Simulation summary

crystal; symmetry; system; functional; remark; substitutional energy [eV]
CaAgGe2; Pnma; Hf substituting for Ca, 1 in 8; DFT-PBEsol; -; 1.47
NiAs-type AlAs; P63/mmc; Cd_Al, substitution level 1/24; r2SCAN+rVV10; -; 1.19
wurtzite CdSe; P63mc; C substituting for Se, 1 in 18; MACE-MPA-0+D3(BJ) (machine-learned potential); -; 5.53
zinc-blende InSb; F-43m; Pd substituting for In, 1 in 16; DFT-PBEsol; doubtful; 0.56